DFT results

When the gas-phase reaction Si(CH3)3(NHSi(CH3)3) + Si(NH2)(OSiH3)3 → Si(CH3)3(NHSi(OSiH3)3) + Si(CH3)3(NH2) (second reactant: a molecular model of an amino group on oxide; surface modeled: silicon oxynitride) is calculated with PBE0-D3(BJ)//ωB97X-D3(BJ) (remark: not checked against measurements), the activation enthalpy at 298 K relative to the separated reactants on the singlet surface is 120.1 kJ mol⁻¹. When the protonolysis reaction AlCl3(g) + HCOOH(g) → Al(HCOO)Cl2(g) + HCl(g) is calculated with PW6B95-D3(BJ)//ωB97X-D3(BJ) (remark: the same calculation in ωB97M-V missed its lab check on activation energies), the activation enthalpy at 298 K relative to the separated reactants on the singlet surface is -29.9 kJ mol⁻¹. We ran CCSD(T)//PBE0-D3(BJ) on the gas-phase reaction NHCHCHNH → NHCHCN + H2 (remark: the same calculation in ωB97M-V missed its lab check on main-group barriers) and found that its enthalpy barrier at 298 K for one step is 401.5 kJ mol⁻¹. We ran CCSD(T)//ωB97X-D3(BJ) on the gas-phase ligand exchange TiF4 + SiCl4 → TiClF3 + SiCl3F (remark: not checked against measurements; its basis overbinds saddles with such heavy atoms, so the barrier is probably too low) and found that its activation enthalpy at 298 K relative to the separated reactants on the singlet surface is 74.5 kJ mol⁻¹. We ran ωB97M(2)//PBE0-D3(BJ) on the gas-phase reaction Ir(thd)(chd) + H2 → IrH(chd) + Hthd (chd: 1,3-cyclohexadiene, thd: 2,2,6,6-tetramethyl-3,5-heptanedionato) (remark: not checked against measurements; the saddle lies below the separated products; oxidative addition wasn't searched) and found that its apparent enthalpy barrier of the single step at 298 K, relative to infinitely separated reactants is 113.0 kJ mol⁻¹. When the gas-phase reaction MoO2Br2 + SiH(OSiH3)3 → MoH(O)2Br + SiBr(OSiH3)3 (second reactant: a molecular model of a hydride; surface modeled: silica) is calculated with PW6B95-D3(BJ)//ωB97X-D3(BJ) (remark: not checked against measurements), the activation enthalpy at 298 K relative to the separated reactants on the singlet surface is 88.8 kJ mol⁻¹. When the gas-phase reaction HfCp2Cl2 + cyclo[OSiH2OSiH2OSiH2] → Hf(OSiH2OSiH2OSiH2Cl)Cp2Cl (second reactant: a molecular model of a siloxane ring of three Si; surface modeled: silica) is calculated with PBE0-D3(BJ)//ωB97X-D3(BJ) (remark: not checked against measurements), the activation enthalpy at 298 K relative to the separated reactants on the singlet surface is 88.5 kJ mol⁻¹. When the gas-phase reaction MoOBr4 + NH3 → MoOBr3(NH2) + HBr is calculated with ωB97M-V (remark: not checked against measurements; the program warned about an electronic state; the barrier from the reactants' complex may be much higher), the apparent enthalpy barrier of the single step at 298 K, relative to infinitely separated reactants is 49.6 kJ mol⁻¹, the Gibbs free energy of activation at 298 K and 1 bar (one step, relative to separated reactants) is 94 kJ mol⁻¹, the Gibbs free energy of activation at 500 K and 1 bar (one step, relative to separated reactants) is 126 kJ mol⁻¹, the Gibbs free energy of activation at 700 K and 1 bar (one step, relative to separated reactants) is 157 kJ mol⁻¹ and the ΔS‡ (298 K, 1 bar), one step, relative to separated reactants is -150 J/(mol K). When the gas-phase reaction HfCpCl3 + B(OH)(OSiH3)2 → Hf(OB(OSiH3)2)Cl3 + CpH (second reactant: a molecular model of boron's hydroxyl; surface modeled: silica) is calculated with PBE0-D3(BJ)//ωB97X-D3(BJ) (remark: not checked against measurements; another of the model's groups binds in the highest saddle, which may lie too low; part of the path wasn't followed, so the barrier may be higher), the activation enthalpy at 298 K relative to the separated reactants on the singlet surface is 67.7 kJ mol⁻¹. We ran ωB97M-V//PBE0-D3(BJ) on the gas-phase reaction Sb(NEt2)3 → SbH(NEt2)2 + EtN=CHMe (remark: not checked against measurements) and found that its one-step enthalpic barrier at 298 K is 252.3 kJ mol⁻¹, its GTS − G_reactants at 298 K and 1 bar, single step is 254 kJ mol⁻¹, its GTS − G_reactants at 500 K and 1 bar, single step is 254 kJ mol⁻¹ and its GTS − G_reactants at 700 K and 1 bar, single step is 254 kJ mol⁻¹. When the gas-phase ligand exchange AlH(CH3)2 + SiH2I2 → AlH(CH3)I + SiH2ICH3 is calculated with r²SCAN-D4//ωB97X-D3(BJ) (remark: not checked against measurements), the activation enthalpy at 298 K relative to the separated reactants on the singlet surface is 64.7 kJ mol⁻¹. We ran CCSD(T)//PBE0-D3(BJ) on the gas-phase reaction Ru(EtCp)(dmpd) + H2O → Ru(dmpd)(OH) + EtCpH (dmpd: 2,4-dimethylpentadienyl) (remark: not checked against measurements; the saddle lies below the separated products; the barrier from the reactants' complex may be much higher) and found that its apparent enthalpy barrier of the single step at 298 K, relative to infinitely separated reactants is 182.8 kJ mol⁻¹. When the gas-phase silylation MoCp(CO)2(NO) + SiH4 → Mo(SiH3)(CO)2(NO) + CpH is calculated with PBE0-D3(BJ)//ωB97X-D3(BJ) (remark: not checked against measurements; the saddle lies below the separated products), the activation enthalpy at 298 K relative to the separated reactants on the singlet surface is 217.4 kJ mol⁻¹. We ran PBE0-D3(BJ)//ωB97X-D3(BJ) on the gas-phase reaction HfCl4 + Si(OH)(OSiH3)3 → Hf(OH)Cl3 + SiCl(OSiH3)3 (second reactant: a molecular model of a lone silanol; surface modeled: silica) (remark: not checked against measurements; the saddle lies below the separated products; another of the model's groups binds in the highest saddle, which may lie too low) and found that its activation enthalpy at 298 K relative to the separated reactants on the singlet surface is 11.2 kJ mol⁻¹. When the gas-phase reaction W(NtBu)2(NMe2)2 → W(NtBu)2H(NMe2) + MeN=CH2 is calculated with PBE0-D3(BJ) (remark: not checked against measurements), the one-step enthalpic barrier at 298 K is 213.2 kJ mol⁻¹ and the Δ‡S (one step, 298 K, 1 bar) is -23 J/(mol K). We ran r²SCAN-D4//PBE0-D3(BJ) on the gas-phase reaction Li(OiPr) → Li(OH) + propene (remark: not checked against measurements) and found that its one-step enthalpic barrier at 298 K is 234.0 kJ mol⁻¹.